Computed values

Task: estimate the PBEsol result for La2Pd4Pt2In (C2/m).
Answer: volume per atom 19 Å³/atom

Task: estimate the HSE06 result for WNb$_{12}$O$_{33}$ (No. 5).
Answer: volume per atom 14 Å³/atom